Formula & Space group & Theory & Remark & Net moment [μB/atom] \\
\hline
B1 Mo1 O3 & P-62c & DFT (r2SCAN) & - & 0.00 \\
Sc$_{2}$Mg$_{12}$N$_{3}$ & P$\bar{3}$m1 & DFT-PBEsol & - & 0.00 \\
CaScTa2O3N3 & R3 & hybrid DFT (HSE06) & - & 0.00 \\
Li$_{2}$Ti$_{4}$O$_{9}$ & P$\bar{3}$c1 & hybrid DFT (HSE06) & - & 0.00 \\
Rb$_{3}$ReO$_{5}$ & P2$_{1}$/c & r2SCAN0 & - & 0.00 \\
TlLuAu$_{2}$Br$_{6}$ & P1 & HSEsol & - & 0.00 \\
Y$_{2}$Cr$_{2}$O$_{7}$ & I4$_{1}$/a & r2SCAN+U & - & 0.36 \\
N2S4O2 & P-1 & r2SCAN+rVV10 & - & 0.00 \\
ThHf$_{3}$Zr$_{4}$O$_{16}$ & I$\bar{4}$m2 & hybrid DFT (HSE06) & - & 0.00 \\
C15 ZrV$_{2}$ & - & DFT-PBEsol & - & 0.00 \\
MgHf2RhPt2Sb3 & P3m1 & DFT (r2SCAN) & - & 0.00 \\
A15 Nb$_{3}$Ga & Pm$\bar{3}$n & DFT-PBEsol & - & 0.00 \\
BaSn$_{2}$O$_{5}$ & Pbam & hybrid DFT (HSE06) & - & 0.00 \\
TbInF$_{4}$ & Pmc2$_{1}$ & DFT (r2SCAN) & 4f moments left out & 0.00 \\
Y$_{3}$As$_{2}$Se & Immm & DFT (r2SCAN) & - & 0.00 \\
Cs$_{2}$CeO$_{3}$ & Cmc2$_{1}$ & DFT (r2SCAN) & - & 0.00 \\